Calculated properties

At the r2SCAN+rVV10 level, titanium selenide (Ti₃Se₇) (#2) (element: Mg) shows a mean magnesium binding energy at interstitial sites of 3.83 eV, an average magnesium insertion voltage of 1.91 V, a relative volume change on filling with magnesium of 4.7 % and a ΔE vs. competing phases (Mg-filled host) of 58 meV atom⁻¹.